Calculations on Co3Si (space group No. 194) with r²SCAN+rVV10//rev-vdW-DF2 yield a heat of formation at 298 K from harmonic phonons of -0.174 eV per atom.
With r²SCAN+rVV10//rev-vdW-DF2, we obtain for VP4 (space group No. 15) (remark: not checked against measurements) a Δ_fH at T = 298 K, harmonic, referenced to V(s) + black P of -0.435 eV per atom.
Calculations on α-WCl6 with r²SCAN+rVV10//rev-vdW-DF2 (remark: not checked against measurements; has imaginary modes) yield a heat of formation at 298 K from solid tungsten and Cl2 gas at 1 bar, with harmonic phonons of -1.101 eV per atom.
With optB88-vdW//rev-vdW-DF2, we obtain for MoI3 (space group No. 193) (remark: not checked against measurements; has imaginary modes; open d shells are described poorly without a U) a heat of formation at 298 K from solid molybdenum and I2 gas at 1 bar, with harmonic phonons of -0.549 eV per atom.